Hf6NiBi2 [P-62m]
functional: r2SCAN+rVV10
volume per atom: 21.1 Å³/atom